First-principles data

CmMo₂O₇F (P2/c, No. 13) by r2SCAN => Cm 6d electron count per atom (filled states) 1.0, centroid of the occupied Cm 6d PDOS (VBM set to zero) -3.89 eV, Cm 5f electron count per atom (filled states) 7.1, centroid of the occupied Cm 5f PDOS (VBM set to zero) -0.48 eV, Mo 4d electron count per atom (filled states) 3.4, normalized first moment of the occupied Mo 4d projected density of states about the VBM -4.59 eV
CoPtTeO₆ (P4₂nm, No. 102) by r2SCAN+U => Co 3d electron count per atom (filled states) 7.1, normalized first moment of the occupied Co 3d projected density of states about the VBM -2.50 eV, Pt 5d electron count per atom (filled states) 7.6, normalized first moment of the occupied Pt 5d projected density of states about the VBM -3.89 eV, Te 5s electron count per atom (filled states) 0.8, normalized first moment of the occupied Te 5s projected density of states about the VBM -10.79 eV
Cu₃ZnSi (R-3m, No. 166) by r2SCAN => Cu 3d electron count per atom (filled states) 9.8, mean energy of the filled copper 3d states measured from the Fermi level -3.72 eV, Zn 3d electron count per atom (filled states) 10, mean energy of the filled zinc 3d states measured from the Fermi level -7.64 eV, Si 3p electron count per atom (filled states) 3.3, mean energy of the filled silicon 3p states measured from the Fermi level -4.01 eV
Mg2Ni3Sn3 (P63/mcm) by r2SCAN => Ni 3d electron count per atom (filled states) 9.0, mean energy of the filled nickel 3d states measured from the Fermi level -1.96 eV, Sn 5s electron count per atom (filled states) 1.6, mean energy of the filled tin 5s states measured from the Fermi level -7.69 eV, Sn 5p electron count per atom (filled states) 3.1, mean energy of the filled tin 5p states measured from the Fermi level -3.48 eV
Ba₂Ta₆O₁₅(TeO₃)₂ (C2/m, No. 12) by r2SCAN => Te 5p electron count per atom (filled states) 1.9, normalized first moment of the occupied Te 5p projected density of states about the VBM -4.01 eV, O 2p electron count per atom (filled states) 5.0, normalized first moment of the occupied O 2p projected density of states about the VBM -2.34 eV
Hg₂VO₃(AsO₄) (Cm, No. 8) by r2SCAN => As 4p electron count per atom (filled states) 1.1, normalized first moment of the occupied As 4p projected density of states about the VBM -5.24 eV, O 2p electron count per atom (filled states) 5.0, normalized first moment of the occupied O 2p projected density of states about the VBM -2.88 eV
TiTaMo₄ (Cmmm, No. 65) by r2SCAN => Ti 3d electron count per atom (filled states) 2.8, mean energy of the filled titanium 3d states measured from the Fermi level -1.63 eV, Ta 5d electron count per atom (filled states) 3.9, mean energy of the filled tantalum 5d states measured from the Fermi level -2.20 eV, Mo 4d electron count per atom (filled states) 5.3, mean energy of the filled molybdenum 4d states measured from the Fermi level -2.23 eV
La2AlSe (Cmcm) by r2SCAN+rVV10 => Se 4p electron count per atom (filled states) 4.5, mean energy of the filled selenium 4p states measured from the Fermi level -4.21 eV
Sc₄PdPt₅ (C2/m, No. 12) by r2SCAN => Sc 3d electron count per atom (filled states) 1.7, mean energy of the filled scandium 3d states measured from the Fermi level -2.77 eV, Pd 4d electron count per atom (filled states) 9.3, mean energy of the filled palladium 4d states measured from the Fermi level -3.08 eV, Pt 5d electron count per atom (filled states) 9.0, mean energy of the filled platinum 5d states measured from the Fermi level -3.50 eV
Co3B7O13Br (F222) by r2SCAN+U => Br 4p electron count per atom (filled states) 5.6, normalized first moment of the occupied Br 4p projected density of states about the VBM -1.31 eV
Ba₄Pt₂Cl (R-3m, No. 166) by r2SCAN+rVV10 => Ba 5p electron count per atom (filled states) 6.0, mean energy of the filled barium 5p states measured from the Fermi level -14.16 eV, Pt 5d electron count per atom (filled states) 9.5, mean energy of the filled platinum 5d states measured from the Fermi level -2.98 eV, Cl 3p electron count per atom (filled states) 5.8, mean energy of the filled chlorine 3p states measured from the Fermi level -5.97 eV
LaAgAu4 (F-43m) by r2SCAN => Au 5d electron count per atom (filled states) 9.7, mean energy of the filled gold 5d states measured from the Fermi level -4.84 eV
K₂TeF₇ (C2/c, No. 15) by r2SCAN => K 3p electron count per atom (filled states) 6.0, normalized first moment of the occupied K 3p projected density of states about the VBM -11.87 eV, Te 5s electron count per atom (filled states) 1.3, normalized first moment of the occupied Te 5s projected density of states about the VBM -9.34 eV, Te 5p electron count per atom (filled states) 1.2, normalized first moment of the occupied Te 5p projected density of states about the VBM -6.88 eV
HfP₂O₆F₂ (P-3m1, No. 164) by r2SCAN+rVV10 => Hf 5d electron count per atom (filled states) 1.7, normalized first moment of the occupied Hf 5d projected density of states about the VBM -4.13 eV, P 3p electron count per atom (filled states) 1.0, normalized first moment of the occupied P 3p projected density of states about the VBM -5.37 eV, O 2p electron count per atom (filled states) 5.0, normalized first moment of the occupied O 2p projected density of states about the VBM -2.81 eV
BaYGa₂ (P4/mmm, No. 123) by r2SCAN => Ba 5p electron count per atom (filled states) 5.9, mean energy of the filled barium 5p states measured from the Fermi level -14.14 eV, Y 4d electron count per atom (filled states) 2.1, mean energy of the filled yttrium 4d states measured from the Fermi level -2.21 eV, Ga 4s electron count per atom (filled states) 1.4, mean energy of the filled gallium 4s states measured from the Fermi level -5.93 eV
ordered LiHf₀.₅Ti₀.₅PtIn (P-4m2, No. 115) by r2SCAN => In 5s electron count per atom (filled states) 1.1, normalized first moment of the occupied In 5s projected density of states about the VBM -6.20 eV, In 5p electron count per atom (filled states) 2.8, normalized first moment of the occupied In 5p projected density of states about the VBM -2.52 eV
Sc₂PTe (P6₃/mmc, No. 194) by r2SCAN => Sc 3d electron count per atom (filled states) 1.9, mean energy of the filled scandium 3d states measured from the Fermi level -2.83 eV, P 3p electron count per atom (filled states) 4.1, mean energy of the filled phosphorus 3p states measured from the Fermi level -3.43 eV, Te 5s electron count per atom (filled states) 1.7, mean energy of the filled tellurium 5s states measured from the Fermi level -12.15 eV
Pt₃Cu₂In (Cmmm, No. 65) by r2SCAN => Pt 5d electron count per atom (filled states) 9.1, mean energy of the filled platinum 5d states measured from the Fermi level -3.13 eV, Cu 3d electron count per atom (filled states) 9.7, mean energy of the filled copper 3d states measured from the Fermi level -2.39 eV, In 5s electron count per atom (filled states) 1.1, mean energy of the filled indium 5s states measured from the Fermi level -6.82 eV
Y₃C₄ (P4/mnc, No. 128) by r2SCAN => Y 4d electron count per atom (filled states) 1.8, mean energy of the filled yttrium 4d states measured from the Fermi level -2.95 eV, C 2p electron count per atom (filled states) 3.2, mean energy of the filled carbon 2p states measured from the Fermi level -3.69 eV
RbIn(SeO₃)₂ (Pnma, No. 62) by r2SCAN => Se 4p electron count per atom (filled states) 2.1, normalized first moment of the occupied Se 4p projected density of states about the VBM -4.58 eV, O 2p electron count per atom (filled states) 4.9, normalized first moment of the occupied O 2p projected density of states about the VBM -2.31 eV
B2O3 (P212121) by r2SCAN => B 2p electron count per atom (filled states) 1.1, normalized first moment of the occupied B 2p projected density of states about the VBM -6.14 eV, O 2p electron count per atom (filled states) 4.9, normalized first moment of the occupied O 2p projected density of states about the VBM -3.96 eV
Pt₇CuGe₂ (I4/mmm, No. 139) by r2SCAN => Pt 5d electron count per atom (filled states) 9.0, mean energy of the filled platinum 5d states measured from the Fermi level -3.37 eV, Cu 3d electron count per atom (filled states) 9.7, mean energy of the filled copper 3d states measured from the Fermi level -2.11 eV, Ge 4s electron count per atom (filled states) 1.4, mean energy of the filled germanium 4s states measured from the Fermi level -10.11 eV
NaHgAsO₄ (Cmcm, No. 63) by r2SCAN => O 2p electron count per atom (filled states) 5.0, normalized first moment of the occupied O 2p projected density of states about the VBM -2.19 eV
KSr₃(CO₃)₄ (R32, No. 155) by r2SCAN => K 3p electron count per atom (filled states) 6.0, mean energy of the filled potassium 3p states measured from the Fermi level -11.49 eV, C 2p electron count per atom (filled states) 1.3, mean energy of the filled carbon 2p states measured from the Fermi level -5.86 eV, O 2p electron count per atom (filled states) 4.8, mean energy of the filled oxygen 2p states measured from the Fermi level -3.07 eV